We ran optB88-vdW//rev-vdW-DF2 on the surface reaction *HF → *F + *H on the Ru(0001) surface already carrying 9.8 fluorine atoms per nm² (surface cell area 1.02 nm²) (remark: the same calculation in rev-vdW-DF2 missed its lab check on clean surfaces' barriers; the barrier may be too high, as the path starts above the reactants' lowest state; the layer rearranges into a higher form than its reference, and a lower one may exist) and found that its reverse activation barrier from the separately adsorbed products is 1.15 eV and its energy of the transition state relative to the gas-phase reactant is 0.86 eV. We ran HSE on the vacancy–vacancy complex (V_O–V_O) in IGZO (space group P2/m) (cation-ordered structure, lowest-energy configuration for each charge state) (remark: not checked against measurements) and found that its change in formation energy at a hydrostatic volume change of -1.5% (charge 0) is -184 meV, its change in formation energy at -2% biaxial strain in the (001) plane (charge 0) is -532 meV and its change in formation energy at -1% strain under uniaxial stress along [100] (charge 0) is -87 meV.